Calculated properties

AlSc [Pm-3m], free-standing (100) slab, 0.51 nm thick,, 3 atomic layers, both faces Al-terminated, 300 K, current along [011] / DFT-r2SCAN (remark: not checked against measurements; another spin state competes) / ballistic conductance normalised to width 5.24 G₀/nm / area-normalized ballistic conductance 0.802 ×10¹⁵ S/m² / specific ballistic conductance (G/A) divided by its bulk value 2.07 / conductivity relative to bulk at the same constant relaxation time 2.27
TaC [Fm-3m], free-standing (100) slab, 2.23 nm thick,, 10 atomic layers, 300 K, current along [001] / PBEsol on rescaled r²SCAN geometries (remark: not checked against measurements) / ballistic conductance normalised to width 25.9 G₀/nm / area-normalized ballistic conductance 0.903 ×10¹⁵ S/m² / specific ballistic conductance (G/A) divided by its bulk value 0.950 / conductivity relative to bulk at the same constant relaxation time 0.852
Co [Fm-3m], free-standing 4 nm thick (111) film, 20 atomic layers, 300 K, current along [10-1] / r²SCAN on rescaled PBEsol geometries (remark: not checked against measurements; a lower magnetic state may have been missed) / ballistic-limit G/W (chemical potential shift Δμ = -0.2 eV) 59.2 G₀/nm / ballistic-limit G/W (chemical potential shift Δμ = -0.1 eV) 59.4 G₀/nm / ballistic-limit G/W (chemical potential shift Δμ = +0.1 eV) 60.0 G₀/nm / ballistic-limit G/W (chemical potential shift Δμ = +0.2 eV) 61.3 G₀/nm
Pt$_{2}$Si [I4/mmm], free-standing (001) slab, 0.7 nm thick,, 5 atomic layers, both faces Si-terminated, 300 K, current along [010] / PBEsol on rescaled r²SCAN geometries (remark: not checked against measurements) / ballistic-limit G/W (chemical potential shift Δμ = -0.2 eV) 4.66 G₀/nm / ballistic-limit G/W (chemical potential shift Δμ = -0.1 eV) 6.19 G₀/nm / ballistic-limit G/W (chemical potential shift Δμ = +0.1 eV) 5.65 G₀/nm / ballistic-limit G/W (chemical potential shift Δμ = +0.2 eV) 5.51 G₀/nm
Nb [Im-3m], free-standing 0.7 nm thick (110) film, 3 atomic layers, with 6.4 H atoms/nm² adsorbed in an ordered layer on the top face, 300 K, current along [1-1-1] / PBEsol on rescaled r²SCAN geometries (remark: not checked against measurements) / ballistic-limit G/W (chemical potential shift Δμ = -0.2 eV) 10.8 G₀/nm / ballistic-limit G/W (chemical potential shift Δμ = -0.1 eV) 10.8 G₀/nm / ballistic-limit G/W (chemical potential shift Δμ = +0.1 eV) 10.7 G₀/nm / ballistic-limit G/W (chemical potential shift Δμ = +0.2 eV) 11.1 G₀/nm
Os [P6$_{3}$/mmc], free-standing (0001) slab, 0.65 nm thick,, 3 atomic layers, with 7.7 O atoms/nm² adsorbed in an ordered layer on the top face, 300 K, current along [11-20] / PBEsol on rescaled r²SCAN geometries (remark: not checked against measurements) / ballistic-limit G/W (chemical potential shift Δμ = -0.2 eV) 7.69 G₀/nm / ballistic-limit G/W (chemical potential shift Δμ = -0.1 eV) 7.71 G₀/nm / ballistic-limit G/W (chemical potential shift Δμ = +0.1 eV) 8.00 G₀/nm / ballistic-limit G/W (chemical potential shift Δμ = +0.2 eV) 7.15 G₀/nm
AlCu$_{3}$ [Pmmn], free-standing (010) slab, 0.39 nm thick,, with the a axis shorter than b, 3 atomic layers, both faces Al/Cu-terminated, 300 K, current along [100] / DFT-r2SCAN (remark: not checked against measurements) / ballistic-limit G/W (chemical potential shift Δμ = -0.2 eV) 6.40 G₀/nm / ballistic-limit G/W (chemical potential shift Δμ = -0.1 eV) 6.54 G₀/nm / ballistic-limit G/W (chemical potential shift Δμ = +0.1 eV) 5.46 G₀/nm / ballistic-limit G/W (chemical potential shift Δμ = +0.2 eV) 3.95 G₀/nm
IrAl$_{3}$ [P6$_{3}$/mmc], free-standing (0001) slab, 1.16 nm thick,, 9 atomic layers, both faces Al-terminated and cut 1.32 Å above the next Al/Ir layer, 300 K, current along [1-100] / PBEsol on rescaled r²SCAN geometries (remark: not checked against measurements) / ballistic-limit G/W (chemical potential shift Δμ = -0.2 eV) 6.89 G₀/nm / ballistic-limit G/W (chemical potential shift Δμ = -0.1 eV) 6.62 G₀/nm / ballistic-limit G/W (chemical potential shift Δμ = +0.1 eV) 5.53 G₀/nm / ballistic-limit G/W (chemical potential shift Δμ = +0.2 eV) 5.63 G₀/nm